| Formula | Space group | Case | Method | Remark | Result |
|---|---|---|---|---|---|
| Sr₂SnSe₄ | Ama2 | Se-site P (4-fold site), 1-in-16 replacement | r2SCAN | - | substitution energy 2.55 eV |
| Ti₄AuInC₂ | P-6m2 | (11-20) face, thickness t = 4.6 Å | PBEsol | - | work function 3.80 eV |
| In₂Ga₄As₃Sb₃ | P31m | (10-10) face, thickness t = 6.4 Å | PBEsol | - | computed smallest direct gap 0.984 eV |
| TiPtSe₃Te | P3m1 | - | r²SCAN+D3(BJ) | - | lattice constant a 3.727 Å; lattice constant c 11.45 Å |
| MoO2 | Fm-3m | F substituting for O, 1 in 32 | r2SCAN | - | substitution energy 0.84 eV |
| Mo2C | P-31m | (10-10) surface, 4.5 Å film | PET-OMAD-S (machine-learned potential) | - | surface energy 3.28 J/m2 |
| Hf₅Ta₂C₇ | P-1 | neutral Ta-on-Hf antisite defect (site 2 of 3), 28-atom supercell, referenced to the pure elements | OFR2 | doubtful: it includes the strain energy of another functional's geometry | formation energy 0.91 eV |
| Ba2MgSbO6 | Fm-3m | Si substituting for Sb, 1 in 4 | r2SCAN | doubtful: the average over energy may be far from the value at the Fermi level itself, and can even change the other way | density of states within about 0.4 eV of the Fermi level 0.606 states/eV per atom |
| WVS4 | P-3m1 | Cr substituting for V, 1 in 6 | PBEsol | doubtful: the run may have ended in a false, metastable or unconverged electronic or spin state | density of states within about 0.4 eV of the Fermi level 0.388 states/eV per atom; net spin moment of the cell 0.000 μB; largest spin moment on one atom 0.000 μB |
| ordered Sc₁.₅Al₁.₅NO₃ | C2/m | Sc-site Mn (4-fold site), 1-in-6 replacement | HSE06 | - | computed widest gap near the Fermi level 2.037 eV; computed gap between filled and empty levels 1.964 eV; net spin moment of the cell 4 μB; largest spin moment on one atom 3.914 μB |
| Sc4Ge3 | I-43d | Si substituting for Ge, 1 in 12 | PBEsol | - | substitution energy 0.29 eV |
| Bi₂CN₁₇ | P1 | intermediate defect pair | r²SCAN+D3(BJ) | - | net spin moment of the cell 2 μB; largest spin moment on one atom 0.393 μB |